First-principles data

rhenium at the [11̄0] tilt Σ3 (111) symmetric coincidence-site-lattice grain boundary in BCC W, solute concentration at the boundary of 1 atom/0.70 nm² / RPBE (remark: the same calculation in r2SCAN missed its lab check) / segregation energy from a substitutional site in bulk W (negative if bound) (most stable site): -0.69 eV